{"compound": "nine-layer rhombohedral BaRuO3", "method": "DFT (r2SCAN)", "ρ [g/cm3]": 6.89, "E_compound − E_competing phases [meV atom⁻¹]": -25, "cohesion energy [eV/atom]": 5.41, "DOS at E_F [per eV per atom]": 0.19}
{"compound": "TiTaVO6", "space_group": "P42nm, #102", "method": "r2SCAN+U", "ρ [g/cm3]": 6.38, "E_compound − E_competing phases [meV atom⁻¹]": 4}